SnNiCu2 in Pmmn | r2SCAN | compression modulus 148 GPa